Relaxed structures from a DFT study of a free-standing (100) film of 8 cation layers cut from tetragonal (P42/nmc) HfO2; indexed on a 3.6 × 3.6 × 5.2 Å cell, at -3% biaxial strain, bare

They can include metastable forms, forms that only their symmetry keeps from distorting, and reference structures, such as a clean host or a free molecule. Many lattices were held, and may come from another functional. Learned potentials proposed many of the starting structures, and made any amorphous part.

A film (16 Hf and 32 O atoms), relaxed in r2SCAN+rVV10:
48
Lattice="5.0023 0 0 0 6.9166 0 0 0 28.5" pbc="T T F"
O 3.355 5.069 7.024
O 1.287 1.582 7.476
O 3.678 1.681 7.672
Hf 2.517 3.426 7.837
Hf 2.532 6.757 7.835
O 1.141 5.146 7.94
Hf 0.048 1.626 9.131
O 3.875 3.6 9.446
O 3.887 6.607 9.352
O 1.39 3.151 9.592
O 1.43 0.15 9.699
Hf 0.337 5.122 9.74
O 4.219 1.564 11.13
O 1.805 5.054 11.126
Hf 2.904 3.381 11.343
Hf 2.768 6.879 11.428
O 4.225 5.29 11.586
O 1.803 1.777 11.824
Hf 0.274 1.736 13.126
O 3.957 3.29 13.09
O 1.409 6.627 13.095
O 3.872 0.173 13.415
O 1.393 3.654 13.503
Hf 4.992 5.135 13.524
Hf 2.502 0.063 14.975
O 1.099 1.544 14.996
O 3.621 5.025 15.084
O 3.536 1.908 15.41
Hf 2.216 3.461 15.373
O 1.083 5.487 15.404
O 0.688 3.42 16.675
O 3.268 6.824 16.914
Hf 4.725 5.235 17.071
Hf 4.588 1.816 17.157
O 0.685 0.143 17.373
O 3.274 3.634 17.37
Hf 2.154 0.076 18.759
O 1.06 5.048 18.801
O 1.1 2.046 18.907
O 3.617 1.597 19.054
O 3.606 5.507 19.148
Hf 2.442 3.572 19.368
O 1.349 0.051 20.559
Hf 4.975 1.772 20.662
Hf 4.96 5.357 20.665
O 3.814 3.517 20.828
O 1.203 3.615 21.024
O 4.137 0.129 21.476

A film (16 Hf and 32 O atoms), relaxed in r2SCAN+rVV10:
48
Lattice="5.0023 0 0 0 6.9166 0 0 0 28.4" pbc="T T F"
O 3.321 1.856 6.976
O 1.254 5.339 7.429
O 3.645 5.246 7.626
Hf 2.5 0.168 7.788
Hf 2.483 3.501 7.791
O 1.108 1.778 7.894
Hf 0.015 5.298 9.086
O 3.853 0.318 9.307
O 3.842 3.324 9.399
O 1.357 3.773 9.547
Hf 0.304 1.804 9.694
O 1.396 6.776 9.651
O 1.773 1.87 11.079
O 4.187 5.36 11.083
Hf 2.873 3.543 11.3
Hf 2.739 0.045 11.378
O 4.193 1.638 11.538
O 1.772 5.149 11.776
O 1.383 0.297 13.047
O 3.932 3.635 13.043
Hf 0.247 5.191 13.082
O 3.847 6.755 13.364
Hf 4.971 1.791 13.473
O 1.371 3.273 13.452
Hf 2.481 6.864 14.927
O 3.605 1.899 15.035
O 1.077 5.382 14.95
Hf 2.202 3.464 15.319
O 1.066 1.44 15.353
O 3.519 5.019 15.355
O 0.676 3.506 16.624
O 3.258 0.1 16.861
Hf 4.712 1.693 17.022
Hf 4.579 5.113 17.1
O 3.263 3.295 17.316
O 0.675 6.786 17.322
O 1.053 1.88 18.749
Hf 2.145 6.851 18.706
O 1.093 4.882 18.852
O 3.61 5.331 19.001
O 3.599 1.42 19.092
Hf 2.434 3.357 19.315
O 1.342 6.876 20.506
Hf 4.952 1.57 20.611
Hf 4.969 5.154 20.609
O 3.807 3.409 20.774
O 1.196 3.317 20.971
O 4.131 6.799 21.424
